Computed values

compound & space group & system & method & remark & solution energy of Fe relative to bulk Fe and bulk Nb [eV] \\
\hline
NbN & P-6m2 & Fe on Nb's site & PBEsol on r2SCAN geometries & not checked against measurements & 2.83 \\